Computed values

| compound | case | theory | remark | result |
|---|---|---|---|---|
| clean (110)-oriented InAs surface | reaction P (adatom) + As (top layer) → P (top layer) + As (adatom) (an adatom's exchange into the top layer), A = 1.57 nm² per surface cell | HSE06-D3(BJ)//r2SCAN+rVV10 | not checked against measurements | energy change of the reaction 0.03 eV |
| amorphous multicomponent oxide with In, Ga and Zn cations in a mole ratio of 3:1:2 | O atom (bonded to 2 In and 1 Ga at 1.82 to 2.16 Å), quenched sample no. 1, free of defects | DFT-r2SCAN | such values missed their lab check; a learned potential made the glass | C_Q (e²qQ/h) of ¹⁷O 4.33 MHz; quadrupolar asymmetry parameter η_Q 0.42 |
| the gas-phase addition MoOCl3 + SiH4 → MoH(SiH3O)Cl3 | - | ωB97X-D3(BJ) | - | Δ‡S at 298 K and 1 bar (doublet PES, referenced to separated reactants) -154.0 J/(mol K); ZPE correction to the doublet barrier height measured from the isolated reactants 7.5 kJ mol⁻¹ |
| F-for-O substitution in amorphous Ga-Zn oxide with 1 Ga to every 1 Zn | O site originally coordinated by two Ga (1.80, 1.83 Å) and one Zn (1.95 Å), Fermi level at the CBM, referenced to ½F2 and ½O2 | DFT-r2SCAN | a learned potential made the glass; not checked against measurements; one site in one model; in a larger cell the conduction band may take its electrons | formation energy in charge state -1 0.81 eV |
| electron-induced dipolar dissociation of gaseous CH3Br into H⁻ and CH2Br⁺ | - | r2SCAN-D4//ωB97X-D3(BJ) | not checked against measurements | thermochemical threshold E_th(0 K) 12.15 eV |
| phosphosilicate glass with one P to eight Si (modelled as Si32P4O74) | reaction Si-O + H2 → Si-H + H-O of one molecule with one Si-O bond, at one 1.62 Å bond picked as typical, with the attacked Si bonded to 4 O, and the leaving O to 2 Si at an angle of 148° to the bond | transition-state theory on r2SCAN+rVV10 | not checked against measurements; the glass is a bond-switching model; may be several orders of magnitude too high; no tunnelling or back reaction | log10 of the first-order rate constant in s⁻¹ at 25 °C for a molecule adjacent to the bond -33.5; lg r at 25 °C (reaction frequency r per bond in s⁻¹, gas uptake equilibrated at 1 bar) -41.1 |
| complex of one oxygen vacancy and one added hydrogen atom near the boundary between an amorphous Al2O3 film and bixbyite-phase In2O3(001) | in the amorphous Al2O3, 5.2 Å away from interface 1 | TASK | one site in one model; one charge is only metastable; the passivant doesn't stay bonded at the defect; includes a wider rearrangement of the stack; the same calculation in HSE06 missed its lab check | E_V-referenced ε(+3/+2) of bixbyite In2O3 5.57 eV; E_V-referenced ε(+3/+1) of bixbyite In2O3 3.03 eV |
| additional F atom in a-Ti35Al15N50 | multi-cell average, minimum-energy site | DFT-r2SCAN | a most stable site has a host atom moved to another place, and a lower one may have been missed; a learned potential made the glass | distance from F to the nearest host atom 1.82 Å; coordination number of F 3 |
| bare C54-phase TiSi2(001) | reaction MoO2Cl2 → MoOCl2* + O* at a full inhibitor layer of aniline (bound by aniline → C6H6N* + H*; 4.5 per nm²), A = 1.57 nm² per cell | optB88-vdW//r2SCAN+rVV10 | not checked against measurements; the slab has a lower form | reaction energy from the separated reactants to the adsorbed products -0.84 eV |
| ZrO2 + 12.5 at.% Yb (cation basis), orthorhombic Pbca, antipolar, with 3.12% of O sites empty to balance the dopant charge | 0 GPa, Zr28Yb4O62 quasirandom supercell, single configuration | HSE06 on r2SCAN+rVV10 geometries | not checked against measurements | energy above the polar orthorhombic phase (Pca2_1) -7.1 meV per formula unit |
| bare Mo(110) slab | surface Mo atom (bonded to 10 Mo, and to C and O of the adsorbate; 0.1 Å above the adsorbate-free surface's top heavy atom) beside reacted COS (split into CO (on Mo) and S (on Mo)), surface coverage 0.89 nm⁻² | PBEsol ΔSCF on r2SCAN+rVV10 geometries | its lab check passed, but had no case like this; other products may be lower | Mo 3d5/2 binding energy (referenced to the Fermi level, calibrated to one measured line) 227.82 eV; ΔBE(Mo 3d5/2) vs. the substrate peak -0.07 eV |
| diamond cubic silicon | N_Si-O_i, charge +1, Cs symmetry, local vibrational mode: the highest of 3, an asymmetric Si-O-Si stretch | DFT-r2SCAN | - | fraction of the mode's kinetic energy localized on the defect's O atom 0.80; fraction of the mode's kinetic energy on a Si atom 1.61 Å from the defect's O atom 0.13; fraction of the mode's kinetic energy on a Si atom 1.65 Å from the defect's O atom 0.07; angle of the mode eigenvector to a ⟨111⟩ axis at the defect's oxygen atom 3 ° |